Crystal, Space group, Case, Method, Remark, ΔH_f [eV/atom], observed
AlGd₃P₃, Cmce, -, PBE+U, -, -1.07, -
pyrite-type SiO₂, -, -, HSE06, -, -2.35, "SiO2 (phase not stated): formation enthalpy = -217.7 kcal/mol (298 K, crystalline)"
ordered TiFeRhAl₀.₅Ga₀.₅, P4̄m2, -, LDA, doubtful: it includes the strain energy of another functional's geometry, -0.76, -
ordered Y₂Hf₁.₅Ti₁.₅O₉, Cm, -, r2SCAN, -, -3.65, -
ordered W₀.₅Mo₀.₅S₂, P6̄m2, -, rev-vdW-DF2, -, -1.00, -
In3AsSb2, P-3m1, P-3m1 order with 17% unlike pairs, MACE-MPA-0 (machine-learned potential), -, -0.01, -
PtPdLa₂Ge₂N₂, P4̄m2, -, r2SCAN, -, -1.08, -
Mo₃Nb₂, R3̄m, -, RPA@r²SCAN, -, -0.13, -